Computed values

Within r2SCAN+rVV10, the reaction Mo(PhEt)2 → C16H19Mo* + H* (by C-H scission; Mo(PhEt)2 = bis(ethylbenzene)molybdenum) at a full inhibitor layer of trimethoxy(propyl)silane (bound by Si(nPr)(OMe)3 → SiC5H13O2* + CH2O* + ½ H2; 2.0 per nm²), less one molecule per cell, on clean (110) facet of Mo (surface cell area 1.54 nm²) (remark: not checked against measurements; from a constrained structure, not a true saddle) is found to have a transition-state energy (relative to the separated reactants) of -1.41 eV and a shift of the transition-state energy by the inhibitor (inhibited less uninhibited surface, each at its best site) of 2.12 eV. the aqueous etching reaction in which HF acts with ethanoic acid to split the Si–N bond of Si(NH2)2F-NHSiH3 (a model cluster for Si3N4) (3 additional explicit water molecules, 1 M preassociated etchant, associative pathway) was studied in ωB97M-V/C-PCM//B3LYP-D4 (remark: this method missed its lab check), where its Gibbs energy of the reactant complex relative to the separated reactants (25 °C) equals 14.3 kJ/mol, its Gibbs energy of the first intermediate relative to the separated reactants (adduct, 25 °C) equals -48.3 kJ/mol, its Gibbs energy of the second intermediate relative to the separated reactants (adduct, 25 °C) equals -46.2 kJ/mol, its Gibbs energy of the third transition state relative to the separated reactants (Si-O forms, 25 °C) equals -28.9 kJ/mol, its Gibbs energy of the third intermediate relative to the separated reactants (adduct, 25 °C) equals -70.3 kJ/mol and its Gibbs energy of the fourth intermediate relative to the separated reactants (adduct, 25 °C) equals -75.2 kJ/mol. anatase TiO2 with 1 Ce for Ti in 8 formula units (stress-free) was studied in DFT-PBEsol (remark: the same calculation in r2SCAN+rVV10 missed its lab check; these methods wrongly put other TiO2 phases below rutile), where its energy relative to the rutile phase equals -58.7 meV per formula unit. The reaction [S]* + HfCp(NMe2)3 → NMe2* + [S]Hf(C5H5)(NMe2)2* (HfCp(NMe2)3 = (cyclopentadienyl)tris(dimethylamido)hafnium) at a full inhibitor layer of butanethiol (bound by BuSH → C4H9* + S* + ½ H2; 2.7 per nm²) on bare W(110) (1.48 nm² cell, gas at 10 Pa) was studied in transition-state theory on rev-vdW-DF2//r2SCAN+rVV10 (remark: not checked against measurements; from a constrained structure, not a true saddle; the product can fall back, so it assumes a further step that takes 1 s; with estimated vibrations), where its log10 of the net rate per site in s⁻¹, ignoring competing reactions (150 °C) equals -27.2, its log10 of the net rate per site in s⁻¹, ignoring competing reactions (250 °C) equals -25.8 and its log10 of the net rate per site in s⁻¹, ignoring competing reactions (350 °C) equals -24.9.